First-principles data

Formula	Symmetry	System	Functional	Result
Pd2Te3	R-3m	(11-20) surface, 8.2 Å film	PET-OMat-S (machine-learned potential)	γ_surf 0.5 J/m^2
Sr4HfCoO8	Cmmm	neutral O vacancy (next to 1 Hf), 28-atom cell	r2SCAN meta-GGA	total spin magnetic moment of the cell 8 μ_B; maximum local spin moment 3.011 μ_B
LaAuSi	P-6m2	K substituting for La, 1 in 8	PET-OMAD-S (machine-learned potential)	substitution energy 2.4 eV
Sn3CuAu	P-1, triclinic	-	DFT (PBEsol)	average DOS within approximately ±0.4 eV of the Fermi level 0.430 states/eV per atom